{"compound": "cubic SnZrSrBaO6", "space_group": "F-43m", "method": "GGA-PBEsol", "static permittivity": 83.4}
{"compound": "rhombohedral Cd2GeSiO6", "space_group": "R3", "method": "GGA-PBEsol", "static permittivity": 12.8}